Simulation summary

ZrN (Fm-3m), W on Zr's site at the coherent twin boundary through the cations on (111) / r²SCAN / Bader charge of W (on the site nearest the fault plane): 1.25 e / distance from W to its nearest atom (on the site nearest the fault plane): 2.27 Å / Bader charge of W (far from the fault): 1.37 e / distance from W to its nearest atom (far from the fault): 2.274 Å / relaxation volume (far from the fault): -4.4 Å³
interstitial W in porous organosilicate glass (SiCOH) (methyl:Si ratio 2:3), +1 charge state, average over supercells / r²SCAN (remark: the glass is a bond-switching model; a saddle is unconfirmed; an electronic state is unsure) / Bader charge of W (at the transition state of migration): 1.37 e / net spin moment (at the transition state of migration): 2.3 μB / distance from W to its nearest atom (at the transition state of migration): 1.81 Å / strain energy of the glass (at the transition state of migration): 8.29 eV
bare (110)-oriented tantalum surface, W atom (in C5O5W; bonded to 5 C, and to 2 Ta of the surface) of reacted W(CO)6 (split into C5O5W (on Ta) and CO (on Ta)), adsorbed at an areal density of 0.81/nm² / r2SCAN on r2SCAN+rVV10 geometries (remark: other products may be lower) / Bader charge of W (ground state): 1.25 e / Bader charge of W (with the core hole, counting its charge): 0.84 e / adsorbate's gain of Bader electrons with the core hole (which overstates the charge transfer): 1.04
bare (110)-oriented tungsten surface, surface W atom (bonded to H and 10 W; level with the adsorbate-free surface's top heavy atom) beside intact adsorbed ZrCp(NMe2)3, adsorbed at an areal density of 0.88/nm² / r2SCAN on r2SCAN+rVV10 geometries (remark: partly dissociated, with a bond stretched by over 18%) / Bader charge of W (ground state): 0.03 e / Bader charge of W (with the core hole, counting its charge): -0.55 e
bare (0001)-oriented ruthenium surface, W atom (in C5O5W; bonded to 5 C, and to 3 Ru of the surface) of the adsorbed product of the step W(CO)6 → W(CO)5* + CO*, adsorbed at an areal density of 0.99/nm² / r2SCAN on r2SCAN+rVV10 geometries (remark: the product may have lower forms) / Bader charge of W (ground state): 1.43 e / Bader charge of W (with the core hole, counting its charge): 1.03 e / adsorbate's gain of Bader electrons with the core hole (which overstates the charge transfer): 1.05
pristine monoclinic ZrO2(-111), W atom (in F4W; bonded to 4 F, and to 2 O of the surface) of the adsorbed product of the step WF5* → WF4* + F* (earlier: WF6 dissociates at its bond to F), adsorbed at an areal density of 0.75/nm² / r2SCAN on r2SCAN+rVV10 geometries (remark: the product may have lower forms; less sure, as electrons probably drifted into a level that the hole pulls down) / Bader charge of W (with the core hole, counting its charge): 3.03 e / adsorbate's gain of Bader electrons with the core hole (which overstates the charge transfer): 0.74
Ti2AlC (P63/mmc, hexagonal), W diffusion by exchange with a vacancy, initial configuration W on Al site plus V(Al), ground-state pair has W shifted to the Ti site / r²SCAN / Bader charge of W (at the transition state): -2.05 e / magnetic moment of W (at the transition state): 0.4 μB / relaxation volume (at the transition state): -3.2 Å³ / shortest W-Al distance (at the transition state): 2.60 Å / shortest W-Ti distance (at the transition state): 2.61 Å
an extra W atom in borosilicate glass with four B to 15 Si, charge +1, mean over cells' lowest sites / r²SCAN (remark: the glass is a bond-switching model) / Bader charge of W: 1.52 e / net spin moment: 1 μB
4H-SiC(0001), with one OH on each top Si atom, W atom (in F5W; bonded to 5 F, and to O of the surface) of the adsorbed product of the step O-H* + WF6 → O-WF5* + HF, coverage 1.02 per nm² / r2SCAN on r2SCAN+rVV10 geometries (remark: an idealized termination; the product may have lower forms; less sure, as electrons probably drifted into a level that the hole pulls down) / Bader charge of W (with the core hole, counting its charge): 3.13 e / adsorbate's gain of Bader electrons with the core hole (which overstates the charge transfer): 0.71